{"formula": "TaF4", "sg": "I4/mmm", "case": "-3% (001) biaxial strain", "xc": "r²SCAN+D3(BJ)", "DOS within ~0.2 eV of E_F [states/eV per atom]": 0.510, "ΔE vs. the undeformed cell [meV atom⁻¹]": 27.40, "avg. in-plane stress (+ = tension) [GPa]": -11.99}
{"formula": "AlFe3", "sg": "Fm-3m", "case": "+1% (001) biaxial strain", "xc": "HSE12s", "remark": "doubtful: the cells may be in different spin or electronic states, so their differences needn't come from the stated change", "DOS within ~0.2 eV of E_F [states/eV per atom]": 0.449, "spin polarization ratio near the Fermi energy [%]": -51.53, "maximum atom-resolved spin moment [μB]": 3.275, "ΔE vs. the undeformed cell [meV atom⁻¹]": -28.10, "avg. in-plane stress (+ = tension) [GPa]": -10.99, "experiment": "unstrained AlFe3 (D03, Fm-3m): ordered moment 1.46 μB (for Fe, 298 K, A site, neutron diffraction)"}
{"formula": "Cu4IrTi", "sg": "F-43m", "xc": "LDA", "DOS within ~0.2 eV of E_F [states/eV per atom]": 0.759}
{"formula": "Ga4Ti2Lu", "sg": "I4/mmm", "case": "+3.6% [001] uniaxial strain", "xc": "LDA", "DOS within ~0.2 eV of E_F [states/eV per atom]": 0.884}
{"formula": "Ga2AuSc3", "sg": "P4/mmm", "xc": "HSE06", "DOS within ~0.2 eV of E_F [states/eV per atom]": 0.459}
{"formula": "Nb5Ag", "sg": "Cmmm", "xc": "LDA", "DOS within ~0.2 eV of E_F [states/eV per atom]": 0.986}
{"formula": "Ti3WC4", "sg": "I4/mmm", "xc": "LDA", "DOS within ~0.2 eV of E_F [states/eV per atom]": 0.286}
{"formula": "LuSi", "sg": "Cmcm", "xc": "HSE06", "DOS within ~0.2 eV of E_F [states/eV per atom]": 0.360}
{"formula": "Sr2Pt2InSi", "sg": "P4mm", "xc": "HSEsol+SOC", "DOS within ~0.2 eV of E_F [states/eV per atom]": 0.572}
{"formula": "PtRuCaSi2", "sg": "I-4m2", "xc": "LDA (VWN)", "DOS within ~0.2 eV of E_F [states/eV per atom]": 0.314}
{"formula": "D022 NbPd3", "sg": "I4/mmm", "case": "+1.8% shear strain between [110] and [001]", "xc": "HSE06", "DOS within ~0.2 eV of E_F [states/eV per atom]": 0.336, "average band velocity magnitude at E_F [10⁵ m/s]": 5.924, "ΔE vs. the undeformed cell [meV atom⁻¹]": 1.771, "shearing stress [GPa]": 2.087}
{"formula": "Al2CaGe2", "sg": "P-3m1", "xc": "HSE06", "DOS within ~0.2 eV of E_F [states/eV per atom]": 0.041}